{"formula": "WN2", "sg": "Fd-3m", "case": "Ta on W's site", "xc": "HSE06", "transition level above valence band (0/-1) [eV]": 0.19, "transition level below conduction band (0/-1) [eV]": 1.19}
{"formula": "Si0.57B0.23La0.2O1.785 glass", "xc": "r2SCAN+U with HSE06's shift", "remark": "a learned potential made the glass", "theoretical Tauc gap [eV]": 6.646, "refractive index at 633 nm": 1.621}
{"formula": "La5PtCu2", "sg": "I4/mcm, tetragonal", "xc": "r2SCAN", "field gradient Vzz (Pt) [×10²¹ V/m²]": -15.2, "field gradient's asymmetry (Pt)": 0.00}
{"formula": "RbFeSe2", "sg": "C2/c, monoclinic", "xc": "r2SCAN + spin-orbit coupling", "orbital moments (spins along b, Fe) [μB]": 0.068, "orbital moments (spins along [201], Fe) [μB]": 0.067}
{"formula": "CoPtGe", "sg": "P21/m", "xc": "r2SCAN + spin-orbit coupling", "orbital moments (spins along [1 0 0.53], Co) [μB]": 0.061, "orbital moments (spins along [1 0 0.53], Pt) [μB]": 0.009, "orbital moments (spins along [1 0 0.53], Ge) [μB]": 0.000, "orbital moments (spins along [1 0 −0.85], Co) [μB]": 0.054, "orbital moments (spins along [1 0 −0.85], Pt) [μB]": 0.013, "orbital moments (spins along [1 0 −0.85], Ge) [μB]": 0.002}
{"formula": "C16H14N4O6", "sg": "P21/c, monoclinic", "case": "point defect V(H), position 4e, fractional coordinates 0.29, 0.14, 0.99, with the crystal's decomposition phases as atomic reservoirs", "xc": "r2SCAN+rVV10 with HSE06 band edges", "remark": "further charges may be stable", "formation energy with Fermi level at valence band top (charge +1) [eV]": 2.89, "formation energy with Fermi level at valence band top (charge -1) [eV]": 3.12}
{"formula": "a-Ba0.8Zr0.2O1.2/InGaAs2", "xc": "r2SCAN with hybrid band edges", "remark": "a learned potential made the glass; this method failed its lab check", "electron barrier [eV]": 2.228}
{"formula": "Ti6Mn5Co", "sg": "Immm, orthorhombic", "xc": "r2SCAN", "magnon bandwidth [meV]": 654}
{"formula": "Zn(0001)/ruthenium diboride-type RuB2(210) interface", "xc": "r2SCAN+rVV10", "work of adhesion (at most twice the metal's surface energy) [J/m²]": 1.57}
{"formula": "amorphous Co89B11", "xc": "r2SCAN", "remark": "a learned potential made the glass", "Young's modulus [GPa]": 146.195}
{"formula": "monazite-type BiPO4", "sg": "P21/c", "case": "N on O's site, site 4e at 0.35 0.6 0.04, in the growth that favours it most", "xc": "r2SCAN with HSE06 band edges", "formation energy with Fermi level at valence band top (charge +2) [eV]": -0.16}
{"formula": "HfZrAuC", "sg": "R3m, rhombohedral", "xc": "r2SCAN", "field gradient Vzz (Zr) [×10²¹ V/m²]": -0.24}
{"formula": "RbNa3Cu2P2", "sg": "Pm", "xc": "r2SCAN shifted to the HSE06 gap", "direct absorption at 589 nm [per μm]": 16}
{"formula": "HgPdP2O7", "sg": "C2/c", "case": "at 300 K", "xc": "r2SCAN", "lattice thermal conductivity within one 100 nm grain (a) [W/(m K)]": 1.6, "lattice thermal conductivity within one 100 nm grain (b) [W/(m K)]": 1.2, "lattice thermal conductivity within one 100 nm grain (c) [W/(m K)]": 1.8}
{"formula": "Ba2Ni2Si", "sg": "R-3m, rhombohedral", "xc": "r2SCAN+rVV10", "field gradient Vzz (Ba) [×10²¹ V/m²]": -9.31, "quadrupole coupling size (Ba) [MHz]": 53.2, "highest NQR line (Ba) [MHz]": 26.6, "field gradient Vzz (Ni) [×10²¹ V/m²]": 4.18, "quadrupole coupling size (Ni) [MHz]": 16.4, "highest NQR line (Ni) [MHz]": 8.19}
{"formula": "Os3Be17", "sg": "Im-3, cubic", "case": "Mössbauer signal from 189Os nuclei", "xc": "r2SCAN", "isomer shift against a source of ¹⁸⁹Ir (Os) [mm/s]": 0.02, "quadrupole coupling (Os) [mm/s]": -11.16, "field gradient Vzz (Os) [×10²¹ V/m²]": -15.7, "field gradient's asymmetry (Os)": 0.75}
{"formula": "LiBa2Pt", "sg": "R3m", "xc": "r2SCAN+rVV10", "plasma frequency [eV]": 0.64, "rms Fermi velocity [×10⁵ m/s]": 1.58, "resistivity times mean free path [×10⁻¹⁶ Ω m²]": 215, "lowest plasma frequency [eV]": 0.48, "highest plasma frequency [eV]": 0.70, "resistivity times mean free path along best axis [×10⁻¹⁶ Ω m²]": 191}
{"formula": "La3NiAlS7", "sg": "P63", "xc": "r2SCAN", "mean field temperature [K]": 121, "Curie Weiss temperature [K]": -121}
{"formula": "Sr2CuAuSb2", "sg": "P-6m2", "xc": "r2SCAN+rVV10", "field gradient Vzz (Au) [×10²¹ V/m²]": 45.6, "field gradient's asymmetry (Au)": 0.00, "quadrupole coupling size (Au) [MHz]": 604, "highest NQR line (Au) [MHz]": 302}
{"formula": "MnPd2Zn", "sg": "I4/mmm, tetragonal", "xc": "r2SCAN + spin-orbit coupling", "magnetic anisotropy constant [MJ/m³]": -0.32, "magnetic anisotropy energy [meV per magnetic atom]": -0.12}
{"formula": "Na6AuF12", "sg": "P-1, triclinic", "xc": "r2SCAN", "field gradient Vzz (Au) [×10²¹ V/m²]": -1.01, "field gradient's asymmetry (Au)": 0.57, "quadrupole coupling size (Au) [MHz]": 13.4, "highest NQR line (Au) [MHz]": 7.07}
{"formula": "shimazakiite-4O (dicalcium diborate)", "case": "hole carriers", "xc": "r2SCAN + spin-orbit coupling", "remark": "The holes are so heavy that they may hop rather than move in bands, which the calculation assumes", "Seebeck coefficient at 600 K (doping 1e+18 per cm³) [μV/K]": 778, "Seebeck coefficient at 600 K (doping 1e+19 per cm³) [μV/K]": 580, "Seebeck coefficient at 600 K (doping 1e+20 per cm³) [μV/K]": 381, "Seebeck coefficient at 600 K (doping 1e+21 per cm³) [μV/K]": 182}
{"formula": "BaOs2P2", "sg": "I4/mmm, tetragonal", "case": "Mössbauer signal from 189Os nuclei", "xc": "r2SCAN", "quadrupole coupling (Os) [mm/s]": 17.70, "field gradient Vzz (Os) [×10²¹ V/m²]": 24.8, "field gradient's asymmetry (Os)": 0.00}
{"formula": "Ag7Au2Al2", "sg": "C2/m, monoclinic", "xc": "r2SCAN", "field gradient Vzz (Au) [×10²¹ V/m²]": -17.3, "field gradient's asymmetry (Au)": 0.51, "quadrupole coupling size (Au) [MHz]": 228, "highest NQR line (Au) [MHz]": 119}